According to DFT-PBEsol, Pb3CdS2Se2 (R3m) has a me* of 0.14 m₀.

According to PET-MAD-S 1.6 (machine-learned potential), MgSc2Se2Te2 (C2) has a compression modulus of 23 GPa.

At the DFT (LDA) level, Ga4Al2P3As3 (Pm) (+3.6% uniaxial strain along [100]) shows a calculated smallest direct gap of 0.877 eV.

At the PET-MAD-S 1.6 (machine-learned potential) level, ordered In0.4Ga0.6P0.4Sb0.6 (R3m) shows an atomic volume of 27.6 A^3/atom.